We ran GGA-PBEsol on Co2Ir (P-3m1, No. 164) (remark: not the ground state) and found that its lowest ω_opt(Γ) (< 0 if imaginary) is 111.0 cm⁻¹.